C₉H₇P₃ (P1̄, triclinic), (001) plane strained biaxially by +2% by PBEsol+D3(BJ) => calculated bandgap energy 1.29 eV